DFT results

We ran B1WC on Zn3CdSn4As6Sb2 [P1] (remark: doubtful: it includes the strain energy of another functional's geometry) and found that its energy of mixing from Cd2Sn2As3Sb and Zn2Sn2As3Sb in the C2 structure is 5.958 meV/atom.